Calculated properties

| Compound | Space group | Case | Functional | Remark | Result |
|---|---|---|---|---|---|
| Zn4CsAs3 | No. 123 | neutral As-site vacancy (VAs) (4-fold site), 32 atoms/cell | DFT (r2SCAN) | - | mean outward shift of the defect site's first shell of neighbours -0.196 Å; largest shift of a host atom 0.200 Å |
| NaInP | C2/m | Ge substituting for P, 1 in 12 | r2SCAN+rVV10 | - | computed widest gap near the Fermi level 0.536 eV; computed gap between filled and empty levels 0.000 eV |
| Mn3Fe3Co5Si5 | R3m | - | PBEsol+DMFT | - | largest lasting moment of a d shell in the paramagnet 3.190 μB; largest instantaneous moment of a d shell 3.412 μB |
| rhombohedral Co$_{3}$Ag$_{3}$Cu | R3m, rhombohedral | (11-20) surface plane, d$_{slab}$ = 4.0 Å | DFT (PBEsol) | - | net moment 0.79 μB per atom |
| Bi6S11I | Cm | far pair | r2SCANh | doubtful: it includes the strain energy of another functional's geometry | interaction energy of the pair (negative for attraction) -0.529 eV |
| Ga5PSb4 | Imm2 | (010) surface, 10.6 Å film | DFT (r2SCAN) | - | electron affinity 4.05 eV |
| monoclinic ordered InTe$_{0.25}$S$_{0.75}$ | Pm, monoclinic | point defect Ge$_{\mathrm{In}}$ (site 3 of 4), dopant: Ge, 25% | DFT (r2SCAN) | - | lattice constant a 4.619 Å; lattice constant b 3.992 Å; lattice constant c 11.10 Å; mean distance from the doped site to its 4 nearest neighbours 2.714 Å; change in volume per atom -6.464 % |
| orthorhombic Sc$_{4}$AgAl$_{3}$ | Pmmm, orthorhombic | point defect La$_{\mathrm{Sc}}$ (next to 8 Al), 1 out of 16 | DFT (r2SCAN) | - | substitution energy 0.85 eV |